When Sn7Ge4Si in P3m1 is calculated with DFT (PBEsol), the N(E) within ~0.4 eV of E$_F$ is 0.131 states/eV per atom.
When orthorhombic TaNbAsO$_7$F in Amm2, orthorhombic (same cell size and shape as TaNbSbO$_7$F) is calculated with DFT (r2SCAN), the N(E) within ~0.4 eV of E$_F$ is 0.192 states/eV per atom.
We ran DFT (PBEsol) on monoclinic BaNb$_3$O$_8$ in P2$_1$/m, monoclinic (same cell size and shape as BaV$_3$O$_8$) and found that its N(E) within ~0.4 eV of E$_F$ is 0.280 states/eV per atom.
When LaCrO4 in I41/a (spins alternating (001) planes) is calculated with TASK, the N(E) within ~0.4 eV of E$_F$ is 0.366 states/eV per atom and the maximum site-projected spin moment is 1.095 μB.
We ran DFT (PBEsol) on monoclinic Ti$_5$Pd$_2$NiSi$_8$ in Pm, monoclinic and found that its N(E) within ~0.4 eV of E$_F$ is 0.464 states/eV per atom.
We ran DFT (r2SCAN) on tetragonal ZrGe$_5$P$_8$ in I-4, tetragonal and found that its N(E) within ~0.4 eV of E$_F$ is 0.232 states/eV per atom.
When monoclinic Hf$_2$CoNiSi$_2$Ge$_2$ in Pm, monoclinic (Pm ordering, 50% unlike pairs) is calculated with DFT (r2SCAN), the N(E) within ~0.4 eV of E$_F$ is 0.359 states/eV per atom and the ΔE relative to the Pm ordered structure (75% unlike pairs) is 3.487 meV atom⁻¹.
We ran DFT (r2SCAN) on Pd2Al in Pnma and found that its N(E) within ~0.4 eV of E$_F$ is 0.362 states/eV per atom.